Ru<sub>3</sub>TiBa<sub>4</sub>O<sub>12</sub> [R-3m], external pressure of 5 GPa by r²SCAN → largest spin moment on one atom 1.115 μB